elementary step N$_{2}$H$_{4}$* → NH$_{2}$NH* + H* on Mo(110) precovered with 2.3 cyclopentadienyl groups per nm², 1.75 nm² surface supercell by r2SCAN+rVV10//rev-vdW-DF2 (remark: the same calculation in rev-vdW-DF2 missed its lab check on clean surfaces' barriers; the barrier may be too high, as the path starts above the reactants' lowest state; the clean surface's cell may differ in width) => transition-state energy relative to that on the clean surface, both referenced to the gas phase 0.51 eV
gas-phase dissociative ionization e⁻ + Ru(CO)4(PMe3) → Ru(CO)3(PMe3) + CO⁺ + 2 e⁻ by PBE0-D3(BJ)//ωB97X-D3(BJ) (remark: not checked against measurements) => 0 K thermochemical threshold energy 15.58 eV